CsCl-type RuSi (Pm-3m) by DFT-r2SCAN => formation energy -0.65 eV/atom; vs expt.: RuSi (phase not stated): formation enthalpy = -67 kJ/mol (298 K)
Al2BiSb (I-42d) by AMSET without the carriers' screening of phonons (r²SCAN's bands fitted to HSE06's, with spin-orbit coupling) => Seebeck coefficient with 10¹⁹ holes per cm³ at 600 K by AMSET 330 μV/K, rate at which polar phonons scatter holes in the pure crystal at 600 K 18.0 per ps
zinc blende manganese mononitride by DFT-PBEsol => net magnetic moment 0.00 μB/atom
Ta₃TiC₄ (Pm3̄m), wavelength: 1240, thickness: 10 by r²SCAN, for the best-conducting or the mean polarisation (remark: above a zero of ε1 at 2.27 eV that is too damped to count) => energy of the lowest plasmon for the best-conducting or the mean polarisation 23.75 eV
SrGa2Te4 (Cccm) by DFT-r2SCAN => lattice thermal conductivity in its best direction at 300 K by the Boltzmann equation in r2SCAN 2.34 W/(m K)
Mn2GeO4 (Imma) by DFT-r2SCAN => shear modulus 60 GPa, Young's modulus 160 GPa
Heusler MnCo₂Sb(110) surface by DFT-r2SCAN => surface energy 1.60 J/m2
ordered CdTe₀.₅S₀.₅ (P3m1) by r²SCAN+rVV10 => lattice thermal conductivity along a at 300 K by the Boltzmann equation in r2SCAN 4.05 W/(m K), lattice thermal conductivity along b at 300 K by the Boltzmann equation in r2SCAN 4.05 W/(m K), lattice thermal conductivity along c at 300 K by the Boltzmann equation in r2SCAN 3.06 W/(m K), free path beyond which half of the heat is carried at 300 K by the Boltzmann equation in r2SCAN 60.7 nm, mean lattice thermal conductivity with one isotope of each element at 300 K by the Boltzmann equation in r2SCAN 3.77 W/(m K), share of the heat-carrying phonons' scattering that is by four-phonon collisions at 300 K by the Boltzmann equation in r2SCAN 33.9 %
η-Hf₃N₂ by DFT-r2SCAN => phonon-limited resistivity at 300 K along the best direction 20.24 μΩ cm
VOF2 (Cc) by DFT-HSE06 => free path beyond which half of the heat is carried at 300 K by the Boltzmann equation in HSE06 7.5 nm, share of the heat-carrying phonons' scattering that is by four-phonon collisions at 300 K by the Boltzmann equation in HSE06 13.6 %
YMo2Fe5Co5 (P-1) by DFT-PBEsol => mean spin polarisation of a current that phonons alone scatter 53 %, largest spin polarisation along any direction of a current that phonons alone scatter 63 %, size of the mean spin polarisation of a current that phonons alone scatter 53 %, phonon-limited resistivity at 300 K along the best direction 65.04 μΩ cm
La₂Si₃O₉(112̄0) surface (P6₃/m) by DFT-r2SCAN => surface energy 1.07 J/m2